Calculated properties

compound	symmetry	case	method	result
Sn3PbSe4	P21/m	temperature: 900, bands: hse06, carriers: electrons, doping: 19	AMSET without the carriers' screening of phonons (r2SCAN's bands fitted to HSE06's, with spin-orbit coupling)	Seebeck coefficient with 10¹⁹ electrons per cm³ at 900 K by AMSET -423 μV/K; peak power factor with electrons at 900 K by AMSET 35.0 μW/(cm K²); peak power factor with electrons at 900 K by AMSET along the best axis 80.8 μW/(cm K²); ratio of the best axis's peak power factor with electrons at 900 K by AMSET to the worst axis's at that doping 7.4; peak figure of merit with electrons at 900 K for an assumed lattice 1.39
Zn2Mo3O8	P63mc	temperature: 900, bands: hse06, carriers: electrons, doping: 19	AMSET without the carriers' screening of phonons (r2SCAN's bands fitted to HSE06's, with spin-orbit coupling)	Seebeck coefficient with 10¹⁹ electrons per cm³ at 900 K by AMSET -638 μV/K; peak power factor with electrons at 900 K by AMSET 1.2 μW/(cm K²); peak power factor with electrons at 900 K by AMSET along the best axis 1.6 μW/(cm K²); ratio of the best axis's peak power factor with electrons at 900 K by AMSET to the worst axis's at that doping 5.8; peak figure of merit with electrons at 900 K for an assumed lattice 0.11
Bi2SnMg4Ba	R-3m	temperature: 900, bands: hse06, carriers: electrons, doping: 19	AMSET without the carriers' screening of phonons (r2SCAN's bands fitted to HSE06's, with spin-orbit coupling)	Seebeck coefficient with 10¹⁹ electrons per cm³ at 900 K by AMSET -259 μV/K; peak power factor with electrons at 900 K by AMSET 37.6 μW/(cm K²); peak power factor with electrons at 900 K by AMSET along the best axis 50.7 μW/(cm K²); ratio of the best axis's peak power factor with electrons at 900 K by AMSET to the worst axis's at that doping 4.5; peak figure of merit with electrons at 900 K for an assumed lattice 1.31
Cd2Ge2As3P	C2	-	AMSET without the carriers' screening of phonons (r2SCAN's bands fitted to HSE06's, with spin-orbit coupling)	Seebeck coefficient with 10¹⁹ electrons per cm³ at 900 K by AMSET -133 μV/K; rate at which polar phonons scatter electrons in the pure crystal at 900 K 18.0 per ps
wulfenite (lead(II) molybdate)	-	temperature: 900, bands: hse06, carriers: electrons, doping: 19	AMSET without the carriers' screening of phonons (r2SCAN's bands fitted to HSE06's, with spin-orbit coupling)	Seebeck coefficient with 10¹⁹ electrons per cm³ at 900 K by AMSET -548 μV/K; peak power factor with electrons at 900 K by AMSET 4.6 μW/(cm K²); peak power factor with electrons at 900 K by AMSET along the best axis 6.5 μW/(cm K²); ratio of the best axis's peak power factor with electrons at 900 K by AMSET to the worst axis's at that doping 7.0; peak figure of merit with electrons at 900 K for an assumed lattice 0.37
Cu2BaO4	I41/a	temperature: 900, bands: hse06, carriers: electrons, doping: 19	AMSET without the carriers' screening of phonons (r2SCAN's bands fitted to HSE06's, with spin-orbit coupling)	Seebeck coefficient with 10¹⁹ electrons per cm³ at 900 K by AMSET -724 μV/K; peak power factor with electrons at 900 K by AMSET 5.5 μW/(cm K²); peak power factor with electrons at 900 K by AMSET along the best axis 6.6 μW/(cm K²); ratio of the best axis's peak power factor with electrons at 900 K by AMSET to the worst axis's at that doping 1.3; peak figure of merit with electrons at 900 K for an assumed lattice 0.47
Hf4Zr6Rh9AuSn2Bi8	P-4	temperature: 900, bands: hse06, carriers: electrons, doping: 19	AMSET without the carriers' screening of phonons (r2SCAN's bands fitted to HSE06's, with spin-orbit coupling)	Seebeck coefficient with 10¹⁹ electrons per cm³ at 900 K by AMSET -563 μV/K; peak power factor with electrons at 900 K by AMSET 34.7 μW/(cm K²); peak power factor with electrons at 900 K by AMSET along the best axis 64.7 μW/(cm K²); ratio of the best axis's peak power factor with electrons at 900 K by AMSET to the worst axis's at that doping 3.1; peak figure of merit with electrons at 900 K for an assumed lattice 1.63
WYRaRbO6	F-43m	temperature: 900, bands: hse06, carriers: electrons, doping: 19	AMSET without the carriers' screening of phonons (r2SCAN's bands fitted to HSE06's, with spin-orbit coupling)	Seebeck coefficient with 10¹⁹ electrons per cm³ at 900 K by AMSET -511 μV/K; peak power factor with electrons at 900 K by AMSET 9.2 μW/(cm K²); peak power factor with electrons at 900 K by AMSET along the best axis 9.2 μW/(cm K²); ratio of the best axis's peak power factor with electrons at 900 K by AMSET to the worst axis's at that doping 1.0; peak figure of merit with electrons at 900 K for an assumed lattice 0.58